Sr2Sb2O7 (Imma) / r²SCAN / C11 288 GPa / C12 107 GPa / C13 71.1 GPa / C22 246 GPa / C23 95.3 GPa / C33 261 GPa
Na15SnGe8P (Cmcm), Mössbauer hyperfine parameters of 119Sn / r²SCAN / Sn IS vs. CaSnO3 or SnO2 1.96 mm/s / ΔE_Q(Sn) -0.67 mm/s / electric field gradient V_zz at Sn 7.50 ×10²¹ V/m² / Sn quadrupolar asymmetry parameter η_Q 0.71
YRe4Si2 (P42/mnm) / r²SCAN / interband contribution to ε_2 at 0.5 eV 24 / interband contribution to ε_2 at 0.75 eV 14 / interband contribution to ε_2 at 1 eV 19 / interband contribution to ε_2 at 1.25 eV 21 / interband contribution to ε_2 at 1.5 eV 19 / interband contribution to ε_2 at 2 eV 19
Cs2HgSeBr6 (I4/mmm) / r²SCAN+rVV10 / basal-plane hole effective mass 5.9 m_0 / effective mass of holes in the c direction 0.30 m_0
InNb4O5F (P4/mmm) / r²SCAN / average Bader charge of In 0.90 e / average Bader charge of Nb 1.59 e / average Bader charge of O -1.29 e / average Bader charge of F -0.84 e
chalcopyrite TlCuS2 (I-42d) / r²SCAN / ratio of bulk modulus to shear modulus 2.76 / compressional wave velocity 3.93 km/s / transverse sound velocity 1.94 km/s / Debye sound velocity v_D 2.18 km/s / Debye temperature (Θ_D) 231 K / lower limit of lattice thermal conductivity 0.55 W m⁻¹ K⁻¹
MgPd6In (I4mm) / r²SCAN / electric field gradient V_zz at Mg 0.03 ×10²¹ V/m² / electric field gradient V_zz at In -0.82 ×10²¹ V/m² / In quadrupolar asymmetry parameter η_Q 0.00 / magnitude of the In quadrupole coupling constant 15.3 MHz / highest zero-field quadrupole resonance frequency of the In nuclei 2.55 MHz
Sc4AlGeN2 (P-6m2) / r²SCAN / optical absorption per unit volume of a small spherical particle in water between 400 and 700 nm 21 μm²/μm³ / optical absorption per unit volume of a small spherical particle in water between 700 and 1350 nm 5.2 μm²/μm³
TaNb3Mo (Cm) / r²SCAN / perceptual lightness L* 81 / redness (a*) 0.00 / b* 1 / C* (CIELAB color) 1
Mo2Rh3Ir3 (Pm) / r²SCAN / average atomic basin volume of molybdenum from Bader analysis 12.0 Å3 / average atomic basin volume of rhodium from Bader analysis 13.9 Å3 / average atomic basin volume of iridium from Bader analysis 15.9 Å3
KAgZn2Cl6 (C2/c) / r²SCAN+rVV10 / energy above the convex hull 34 meV/atom / E_coh 2.96 eV atom⁻¹ / ρ_calc 3.09 g/cc
SbAs3Te6 (P21/m) / r²SCAN+rVV10 / average atomic basin volume of antimony from Bader analysis 27.3 Å3 / average atomic basin volume of arsenic from Bader analysis 22.0 Å3 / average atomic basin volume of tellurium from Bader analysis 36.6 Å3
Pb3FeF9·H2O (P-1) / r²SCAN+U / C11 70.9 GPa / C12 44.9 GPa / C13 39.1 GPa / C22 77.3 GPa / C23 43.6 GPa / C33 70.3 GPa
CaCe2Br6 (C2/m) / HSE / computed minimum direct band gap 1.10 eV
RaVF6 (C2/m) / r²SCAN+U / VB effective density of states at room temperature 5.6e+20 cm⁻³ / splitting between the top valence band and the next same-spin band 2.37 eV / absolute energy difference between the majority- and minority-spin VBMs 2.46 eV
RaSr5O6 (C2/m) / r²SCAN shifted to the HSE06 gap / zero-frequency electronic refractive index 1.86 / high-frequency dielectric constant 3.44 / real part of the complex refractive index at 589 nm 1.89 / long-wavelength Δn 0.002 / birefringence Δn at 589 nm 0.002 / Abbe number V_d 35
Y3ZnS2 (Immm) / r²SCAN / Y 4d PDOS at E_F (states/eV/Y atom) 0.62 / Zn 3d PDOS at E_F (states/eV/Zn atom) 0.013 / S 3p PDOS at E_F (states/eV/S atom) 0.063
BaSrAuGeSi2 (Fmmm) / r²SCAN / average Bader charge of Ba 1.28 e / average Bader charge of Sr 1.40 e / average Bader charge of Au -1.15 e / average Bader charge of Ge -0.81 e / average Bader charge of Si -0.36 e
LiRaFeF6 (P312) / r²SCAN+U / average Bader charge of Li 0.92 e / average Bader charge of Ra 1.81 e / average Bader charge of Fe 2.13 e / average Bader charge of F -0.81 e
Co2Ni3Pt3 (Pmmm) / r²SCAN / m(Co) 2.16 μ_B
CaPdO(AsO4) (P-1) / r²SCAN / shortest As–O distance 1.66 Å / shortest Pd–O distance 1.88 Å / shortest Ca–O distance 2.32 Å
MgRu5Ga6 (Immm) / r²SCAN / average atomic basin volume of magnesium from Bader analysis 5.2 Å3 / average atomic basin volume of ruthenium from Bader analysis 17.6 Å3 / average atomic basin volume of gallium from Bader analysis 12.3 Å3
Ba9Nb10O30 (P-1) / r²SCAN / resistivity–mean free path product along the worst axis 22.4 ×10⁻¹⁶ Ω m²
Sc12C5S (C2/m) / r²SCAN / μ_0M 0.022 T / spin polarisation P(E_F) -28 %